First-principles data

Br₆Rb₂Sb(111) slab [Fm3̄m], RbBr₃-terminated, with Sb beneath / r2SCAN+rVV10 / tensile surface stress averaged over directions 0.1 N/m
Ba₅Sb₄(001) slab [Cmce], terminated by 2 Ba, with Sb beneath / r2SCAN+rVV10 / tensile surface stress averaged over directions 0.0 N/m
Cu₅Si(101̄0) slab [P6̄2m], terminated by half a plane of CuSi, with 2 Cu beneath / DFT (r2SCAN) / tensile surface stress averaged over directions 1.7 N/m
AlNi₂Zr(110) slab [Fm3̄m], AlNi2Zr-terminated, with AlNi2Zr beneath / DFT (r2SCAN) / tensile surface stress averaged over directions 3.7 N/m
AgO₄SrV(101) slab [P2₁/m], O-terminated, with 3 O beneath / DFT (r2SCAN) / tensile surface stress averaged over directions 0.3 N/m
GaNTi₆(32̄1̄2) slab [R3̄], terminated by 2 Ti, with Ti₂GaN beneath / DFT (r2SCAN) / tensile surface stress averaged over directions 1.7 N/m
Cu₃O₄Sr(001) slab [P4/mmm], terminated by half a plane of Sr, with Cu₃O₄ beneath / DFT (r2SCAN) / tensile surface stress averaged over directions -0.2 N/m
CuInSSe(010) slab [Cc], Se-terminated, with In beneath / DFT (r2SCAN) / tensile surface stress averaged over directions 0.2 N/m
DyGe₂Rh₂(101) slab [I4/mmm], terminated by half a plane of Dy, with Rh beneath / DFT (r2SCAN) / tensile surface stress averaged over directions 0.1 N/m
V2MnRu [P4/mmm], (100) surface, ending in half a plane of V over MnRu / DFT (r2SCAN) / tensile surface stress averaged over directions 1.7 N/m
ordered Sr₀.₅Ca₀.₅Au₂(0001) slab [P6/mmm], terminated by half a plane of Sr, with 2 Au beneath / DFT (r2SCAN) / tensile surface stress averaged over directions 0.0 N/m
CuTi2(PO4)3 [R-3c], (01-12) surface, ending in half a plane of Cu over O / DFT (r2SCAN) / tensile surface stress averaged over directions 0.7 N/m
PdIn [Pm-3m], (111) surface, ending in half a plane of Pd over In / DFT (r2SCAN) / tensile surface stress averaged over directions 2.3 N/m
La₅Ru₂(110) slab [C2/c], La-terminated, with Ru beneath / DFT (r2SCAN) / tensile surface stress averaged over directions 0.3 N/m
AgBiSr(101̄0) slab [P6₃/mmc], terminated by half a plane of Sr, with AgBi beneath / r2SCAN+rVV10 / tensile surface stress averaged over directions 0.1 N/m
ordered Mg₀.₅Hg₀.₅S(112) slab [P4̄m2], MgHgS₂-terminated, with MgHgS₂ beneath / DFT (r2SCAN) / tensile surface stress averaged over directions 0.1 N/m
Al₄NiY(112) slab [Cmcm], Al-terminated, with Ni beneath / DFT (r2SCAN) / tensile surface stress averaged over directions 1.4 N/m
BaMg₂Sb₂(103) slab [I4/mmm], Mg-terminated, with Sb beneath / r2SCAN+rVV10 / tensile surface stress averaged over directions 0.8 N/m
TmRuGe [Pnma], (101) surface, ending in TmGe over Tm / DFT (r2SCAN) / tensile surface stress averaged over directions 1.2 N/m
Zn4MnS5 [Cm], (010) surface, ending in Zn4MnS5 over Zn4MnS5 / DFT (r2SCAN) / tensile surface stress averaged over directions 0.2 N/m
CIr₂Sr₃(131) slab [C2/c], terminated by Sr (out of CIr2Sr3), with Sr2Ir2C (out of CIr2Sr3) and CIr2Sr3 beneath / DFT (r2SCAN) / tensile surface stress averaged over directions 1.5 N/m
Hf₃NiSb₇(100) slab [Pnma], Sb-terminated, with Sb and Ni beneath / DFT (r2SCAN) / tensile surface stress averaged over directions 2.5 N/m
Ir3Si4 [Pnma], (001) surface, ending in Si over Ir (out of IrSi), half a plane of Ir, Si, Si, Si (out of IrSi), Ir and Si / DFT (r2SCAN) / tensile surface stress averaged over directions 0.4 N/m
Mo4O11 [Pnma], (100) surface, ending in half a plane of O over MoO / DFT (r2SCAN) / tensile surface stress averaged over directions -1.3 N/m